With r²SCAN, we obtain for Ac1 Ga3 Sr1 [Cmcm, orthorhombic] an unscreened free-carrier plasma energy ħω_p of 2.59 eV, an unscreened plasma energy (minimum over polarisation directions) of 1.01 eV, a lowest plasmon energy of 11.59 eV, a solar energy absorption of an opaque layer of 52 %, a luminous transmittance of a 10 nm thick film of 28 % and a width of the hyperbolic frequency range of 0.00 eV.

With r²SCAN, we obtain for Eu2PtSi3 [P6/mmm] an unscreened free-carrier plasma energy ħω_p of 2.41 eV, a lowest plasmon energy of 14.43 eV, a solar energy absorption of an opaque layer of 54 %, a luminous transmittance of a 10 nm thick film of 34 %, a width of the hyperbolic frequency range of 0.00 eV and a mean interband ε″ (800–2500 nm) of 24.

Calculations on YHfTiIr2 [I-4m2] with r²SCAN yield an unscreened free-carrier plasma energy ħω_p of 3.04 eV, an unscreened plasma energy (minimum over polarisation directions) of 2.99 eV, a lowest plasmon energy of 13.92 eV, a solar energy absorption of an opaque layer of 48 %, a luminous transmittance of a 10 nm thick film of 34 % and a width of the hyperbolic frequency range of 0.00 eV.

Calculations on barium monosilicide (BaSi) [Cmcm, orthorhombic] with r²SCAN yield an unscreened free-carrier plasma energy ħω_p of 1.74 eV, an unscreened plasma energy (minimum over polarisation directions) of 1.11 eV, a lowest plasmon energy of 10.42 eV, a solar energy absorption of an opaque layer of 59 %, a luminous transmittance of a 10 nm thick film of 38 % and a width of the hyperbolic frequency range of 0.00 eV.

Calculations on YZnIn6 [P4/mmm] with r²SCAN yield an unscreened free-carrier plasma energy ħω_p of 6.07 eV, an unscreened plasma energy (minimum over polarisation directions) of 5.86 eV, a lowest plasmon energy of 11.69 eV, a plasmonic quality factor −ε1/ε2 at 633 nm of 1.1, a solar energy absorption of an opaque layer of 20 % and a luminous transmittance of a 10 nm thick film of 14 %.

Calculations on Bi4 Pd2 Pt1 [R-3m, rhombohedral] with r²SCAN yield an unscreened free-carrier plasma energy ħω_p of 6.12 eV, an unscreened plasma energy (minimum over polarisation directions) of 5.68 eV, a lowest plasmon energy of 13.60 eV, a plasmonic quality factor −ε1/ε2 at 633 nm of 0.80, a solar energy absorption of an opaque layer of 29 % and a luminous transmittance of a 10 nm thick film of 26 %.

With r²SCAN, we obtain for Mg1 Rh3 Sc2 [P4/mmm, tetragonal] an unscreened free-carrier plasma energy ħω_p of 4.97 eV, an unscreened plasma energy (minimum over polarisation directions) of 4.69 eV, a lowest plasmon energy of 9.63 eV, a plasmonic quality factor −ε1/ε2 at 633 nm of 0.52, a solar energy absorption of an opaque layer of 40 % and a luminous transmittance of a 10 nm thick film of 38 %.

Calculations on Cu2 Rh1 S1 Se2 [C2/m, monoclinic] with r²SCAN yield an unscreened free-carrier plasma energy ħω_p of 2.01 eV, an unscreened plasma energy (minimum over polarisation directions) of 1.06 eV, a lowest plasmon energy of 19.57 eV, a solar energy absorption of an opaque layer of 53 %, a luminous transmittance of a 10 nm thick film of 33 % and a width of the hyperbolic frequency range of 0.00 eV.

With r²SCAN, we obtain for Ca1 Ir1 Mn1 Si2 [I-4m2, tetragonal] an unscreened free-carrier plasma energy ħω_p of 3.69 eV, a lowest plasmon energy of 17.65 eV, a solar energy absorption of an opaque layer of 50 %, a luminous transmittance of a 10 nm thick film of 29 %, a width of the hyperbolic frequency range of 0.00 eV and a mean interband ε″ (800–2500 nm) of 24.

With r²SCAN+rVV10, we obtain for Ca1 Hf4 Se8 [R-3m, rhombohedral] an unscreened free-carrier plasma energy ħω_p of 3.18 eV, an unscreened plasma energy (minimum over polarisation directions) of 1.38 eV, a lowest plasmon energy of 1.34 eV, a transparency bandwidth above the plasmon resonance of 0.66 eV, a solar energy absorption of an opaque layer of 65 % and a luminous transmittance of a 10 nm thick film of 53 %.

Calculations on Al1 Ba2 Ga3 Zn4 [P-4m2, tetragonal] with r²SCAN yield an unscreened free-carrier plasma energy ħω_p of 5.19 eV, an unscreened plasma energy (minimum over polarisation directions) of 4.49 eV, a lowest plasmon energy of 11.29 eV, a solar energy absorption of an opaque layer of 40 %, a luminous transmittance of a 10 nm thick film of 24 % and a width of the hyperbolic frequency range of 0.00 eV.

Calculations on Au2 Ge1 La1 Si1 [I4mm, tetragonal] with r²SCAN yield an unscreened free-carrier plasma energy ħω_p of 4.81 eV, a lowest plasmon energy of 13.24 eV, a solar energy absorption of an opaque layer of 44 %, a luminous transmittance of a 10 nm thick film of 22 %, a width of the hyperbolic frequency range of 0.00 eV and a mean interband ε″ (800–2500 nm) of 24.